DFT results

Compound & Space group & Theory & E_f [eV/atom] \\
\hline
orthorhombic NaC₂O₂ & Immm & HSE & -1.01 \\